We ran AM05 on cubic double perovskite Sr₂AlTaO₆ and found that its average volume per atom is 11.8 Å3/atom. When Fe₂CoPd₃Ni₂ intermetallic (space group Amm2) is calculated with PBEsol, the magnetic moment is 1.25 Bohr magnetons per atom. When GeSi3 (space group P-4m2) is calculated with GFN1-xTB (tight binding), the modulus of rigidity (Hill average) is 42.54 GPa, the Hill-averaged Young's modulus is 108.6 GPa, the elastic tensor component C11 is 143.8 GPa, the elastic tensor component C12 is 38.56 GPa, the elastic tensor component C13 is 60.26 GPa and the elastic tensor component C33 is 123.0 GPa. We ran PET-OMat-S (machine-learned potential) on Sn₂GeSi₅ (space group Cm) (uniaxial strain ∥ [001]: +0.8%) and found that its average volume per atom is 24.3 Å3/atom. When Nd₂O₂Se (space group P3̄m1) is calculated with PBEsol, the magnetic moment is 1.20 Bohr magnetons per atom. When the hafnium platinum cobalt silicide HfPt₂CoSi₄ (space group Pm) is calculated with PET-OMat-S (machine-learned potential), the formation energy is -0.48 eV per atom. We ran PBEsol on LaGa5Al2O12 (space group R3) and found that its formation energy is -2.38 eV per atom. When LiLaZrTiO6 (space group P2/m) is calculated with r2SCAN, the effective mass of electrons is 0.77 m_e.